Simulation summary

The La vacancy in hexagonal La₂O₃ (P3̄m1) (charge 0, spin 1/2, about C1 symmetry, nucleus: La with 7 O at 2.28 to 2.81 Å, 4.03 Å from the atom with the most spin) was studied in PBEsol on HSE06 geometries (remark: a lower, rearranged state exists; the state is in doubt; the isotropic part lacks core polarization), where its isotropic part of the ¹³⁹La hyperfine tensor equals -4.20 MHz and its axial component T of the ¹³⁹La A-tensor (A∥ = a_iso + 2T) equals 0.63 MHz.